Computed values

Q: What does PET-MAD-S 1.6+D3(BJ) (machine-learned potential) give for monoclinic PtCl₃I [No. 12] (remark: doubtful)?
A: The modulus of rigidity (Hill average) is 13.97 GPa, the Hill Young's modulus EH is 36.03 GPa and the VRH Poisson's ratio is 0.289.

Q: What does MACE-MPA-0 (machine-learned potential) give for tetragonal V₂Ba₂Se₂OF₂ [No. 139] (remark: not the ground state)?
A: The modulus of rigidity (Hill average) is 45.37 GPa, the Hill Young's modulus EH is 115.1 GPa, the c11 is 130.9 GPa, the c12 is 56.37 GPa, the c13 is 57.25 GPa and the c33 is 142.5 GPa.

Task: estimate the MACE-MPA-0 (machine-learned potential) result for cubic Ag₃SbO₄ [No. 218].
Answer: modulus of rigidity (Hill average) 8.38 GPa, Hill Young's modulus EH 24.21 GPa, c11 93.82 GPa, c12 61.60 GPa, c44 5.24 GPa and frequency of the highest optical mode at Γ in the computed cell 599.9 cm^-1

Q: What does MACE-MPA-0 (machine-learned potential) give for monoclinic MoTaGe₂Si₂ [No. 12]?
A: The modulus of rigidity (Hill average) is 129.3 GPa, the Hill Young's modulus EH is 311.8 GPa, the VRH Poisson's ratio is 0.206, the polycrystalline longitudinal sound velocity is 6.284 km/s, the aggregate shear-wave velocity VS is 3.825 km/s and the θD from the mean sound velocity is 510.3 K.

Task: estimate the PET-OMat-S (machine-learned potential) result for tetragonal SnPt₂Au [No. 123].
Answer: modulus of rigidity (Hill average) 21.09 GPa, Hill Young's modulus EH 60.54 GPa, c11 189.8 GPa, c12 128.0 GPa, c13 142.7 GPa and c33 193.9 GPa

Task: estimate the PET-OMat-S (machine-learned potential) result for tetragonal AlPt₅Si [No. 123].
Answer: modulus of rigidity (Hill average) 78.18 GPa, Hill Young's modulus EH 208.1 GPa, c11 274.1 GPa, c12 179.0 GPa, c13 159.7 GPa and c33 297.2 GPa

Task: estimate the PET-OMat-S (machine-learned potential) result for monoclinic Sc₈Si₃C₃ [No. 5].
Answer: modulus of rigidity (Hill average) 47.27 GPa, Hill Young's modulus EH 117.5 GPa, frequency of the highest optical mode at Γ in the computed cell 559.5 cm^-1, VRH Poisson's ratio 0.243, polycrystalline longitudinal sound velocity 6.513 km/s and aggregate shear-wave velocity VS 3.796 km/s

Task: estimate the Stillinger-Weber (force field) result for monoclinic ZnCd₂SeTeS [No. 9].
Answer: modulus of rigidity (Hill average) 30.19 GPa, Hill Young's modulus EH 77.21 GPa, frequency of the highest optical mode at Γ in the computed cell 409.4 cm^-1, ΔH_mix relative to Cd₂ZnSeTe₂ (Cmc21) and Cd₂ZnSeS₂ (Cmc21) 10.25 meV per atom, VRH Poisson's ratio 0.279 and polycrystalline longitudinal sound velocity 4.247 km/s